RaBeSiO$_4$ (Cm) by hybrid DFT (HSE06) → calculated direct band gap 5.79 eV, calculated E$_{gap}$ with SO coupling 5.78 eV, calculated minimum vertical band gap in the presence of SOC 5.78 eV
Mg$_{15}$Zn (P$\bar{6}$m2) by DFT (r2SCAN) → Im ε$_{inter}$ at ħω = 3 eV 2.3, Im ε$_{inter}$ at ħω = 5 eV 0.42